LC-ωPBE run on Zn₃Se₂Te (space group C222, No. 21) finished: calculated band gap = 6.5 eV